Computed values

Formula & Space group & Case & Functional & Result \\
\hline
kesterite CZGeS & - & silicon atom occupying a zinc lattice site, 1 out of 5 & LDA & calculated gap between the highest occupied and lowest unoccupied levels 0.000 eV \\
ZrPtS$_{3}$Te & P3m1 & vanadium replacing Pt, 1 in 4 & HSE06 & calculated gap between the highest occupied and lowest unoccupied levels 0.000 eV; net spin magnetisation per cell 1 μ_B; maximum site-projected spin moment 1.738 μ_B \\